Calculated properties

Within MACE-MPA-0 (machine-learned potential), PtPdSi2 in Pmc21 is found to have a shear modulus (VRH average) of 62.72 GPa and a VRH Young's modulus of 167.1 GPa.
Within DFT (LDA), Se_{P} in zinc-blende GaP (1 of 16 replaced) is found to have a calculated maximum gap around the Fermi energy of 1.301 eV and a calculated gap between the highest occupied and lowest unoccupied levels of 0.000 eV. In experiments on undoped GaP (F-43m), the band gap is 2.24 eV (300 K).
Y2ScInN4 in P4mm was studied in DFT-PBEsol, where its mean atomic volume equals 13.2 Å³ per atom.
The (001) surface plane of face-centered cubic Ru (3.8 Å thick) was studied in DFT-PBEsol, where its density of states within about 0.2 eV of the Fermi energy equals 1.894 states/eV per atom.
InBP2 in P3m1 was studied in DFT-r2SCAN, where its density of states within about 0.4 eV of the Fermi energy equals 0.074 states/eV per atom.
Within DFT-r2SCAN, Sn_{In} in CuPt-ordered InGaAs2 in R3m (1 of 7 replaced) is found to have a lattice parameter a of 4.176 Å, a cell parameter along the c axis of 20.57 Å, an average distance from the dopant site to its 4 nearest neighbors of 2.630 Å and a relative change in mean atomic volume of 1.061 %.
S_{P} (next to 4 Ga) in InGa2P2As in P3m1 (1 of 8 replaced) was studied in LAK, where its calculated maximum gap around the Fermi energy equals 1.088 eV and its calculated gap between the highest occupied and lowest unoccupied levels equals 0.000 eV.
Within PET-OMat-S (machine-learned potential), Au2CuSn3 in Cmc21 is found to have a shear modulus (VRH average) of 24.65 GPa, a VRH Young's modulus of 66.41 GPa and a ν_VRH of 0.347.
The (11-20) surface plane of TaMoCN in P3m1 (8.8 Å thick) was studied in DFT (LDA) (remark: doubtful), where its density of states within about 0.2 eV of the Fermi energy equals 0.371 states/eV per atom.
Within DFT (LDA), a film, in (10-10) orientation, of Ta2NbN3 (thickness ≈ 9 Å, indices referred to the ordered cell, P substituted for the outermost N) is found to have a calculated bandgap of 0.00 eV.
Cd3MgS2Se2 in Cmm2 was studied in DFT (LDA), where its calculated maximum gap around the Fermi energy equals 1.106 eV and its calculated gap between the highest occupied and lowest unoccupied levels equals 1.106 eV.
Within DFT-r2SCAN, As substituting for O (site 4 of 4) in Mg7ZnO8 in P2/m (1 in 16) is found to have a calculated maximum gap around the Fermi energy of 1.707 eV and a calculated gap between the highest occupied and lowest unoccupied levels of 0.000 eV.
Within SevenNet-0 (machine-learned potential), Bi_{Si} in SiC in I-4m2 (+0.5% biaxial strain in the (001) plane, 1/16 doping) is found to have a substitution energy E_sub of 4.97 eV.
Within MACE-MPA-0 (machine-learned potential), PtNi in C2/m is found to have a mean atomic volume of 13.4 Å³ per atom.
Within PBE+D3(BJ), Se substituting for Sb in Al4As3Sb in Pmm2 (1 in 4) (remark: doubtful: it includes the strain energy of another functional's geometry) is found to have a substitution energy E_sub of -0.31 eV.
The (11-20) surface plane of WZ GaAs (4.0 Å thick) was studied in DFT-PBEsol, where its specific surface energy equals 0.53 J/m^2. In the lab, GaAs (zinc-blende, F-43m) shows a surface energy of 0.86 J/m² ((110) face).
CdZn2S3 in I-4m2 was studied in DFT-PBE, where its calculated E_g^dir equals 1.522 eV.
BC8 Ge was studied in GFN1-xTB (tight binding), where its density of states within about 0.4 eV of the Fermi energy equals 0.256 states/eV per atom.
Na3Cu5O4 in Cm was studied in DFT-PBEsol, where its lattice parameter a equals 5.733 Å, its unit-cell parameter b equals 6.047 Å and its cell parameter along the c axis equals 9.541 Å.
The (001) surface plane of Ge2Si in Cmcm (hydrogen-terminated film, 6.6 Å thick) was studied in HSE06@PBE, where its calculated bandgap equals 1.38 eV.
Neutral V_{Ti} in Sr2TiO4 in Immm (35-atom supercell at -0.75% (100) epitaxial strain) was studied in DFT-r2SCAN, where its net spin magnetization integrated over the cell equals 4 μ_B and its maximum site-projected spin moment equals 0.804 μ_B.
Fe3Co in Cmmm was studied in DFT-PBEsol, where its mean atomic volume equals 10.9 Å³ per atom.
Within DFT-PBEsol, the (11-20) surface of SrAlSi in P-6m2 (8.5 Å film) is found to have a density of states within about 0.2 eV of the Fermi energy of 0.498 states/eV per atom.
TiFeSb4 in I422 was studied in SevenNet-l3i5 (machine-learned potential) (remark: without LO-TO splitting), where its top zone-centre optical mode equals 234 cm^-1.